crystal	symmetry	system	functional	remark	formation energy [eV]
RuNi2AgAl4	P4/mmm	point defect Ni_Ag^0, 32-atom cell, from the pure elements	DFT-PBEsol	doubtful: it includes the strain energy of another functional's geometry	-1.61
GaAlS3	C2/m	point defect Al_i^0, 30-atom cell, from the pure elements	DFT-PBEsol	doubtful: it includes the strain energy of another functional's geometry	1.00
ordered CdS0.75Se0.25	Pmm2	point defect V_Se^0, 32-atom cell, from the pure elements	r2SCAN+D4	doubtful: it includes the strain energy of another functional's geometry	3.15
cubic Laves phase yttrium dialuminide	-	point defect V_Al^0, 24-atom cell, Al-rich	DFT-PBEsol	-	2.22
PbSnSSe	R3m	neutral S-on-Sn antisite, 28-atom cell, from the pure elements	DFT-PBEsol	-	2.04
B3NP2	Imm2	point defect B_P^0, 30-atom cell, from the pure elements	DFT-PBEsol	-	2.26
Zr2CSi	Pmc21	point defect V_Si^0, 32-atom cell, from the pure elements	PET-OMat-S (machine-learned potential)	-	0.87
La7RuPdTe2	Cm	point defect V_La^0 (site 7 of 7), 33-atom cell, from the pure elements	r2SCAN+rVV10	doubtful: it includes the strain energy of another functional's geometry	1.81
Mo3Al2C	P4132	neutral Al vacancy, 24-atom cell, from the pure elements	DFT-PBEsol	-	0.96
WTiCAl	R3m	point defect V_Ti^0, 28-atom cell, from the pure elements	DFT-PBE	-	2.98
niobium carbide	F-43m	point defect V_C^0, 32-atom cell, C-rich	DFT-PBE	doubtful: it includes the strain energy of another functional's geometry	1.37
Ge3Si	C2/m	neutral Si vacancy, under +0.8% of biaxial strain in the (100) plane ({111} on the underlying cubic axes), 32-atom cell, Si-rich	PET-OMat-S (machine-learned potential)	-	2.54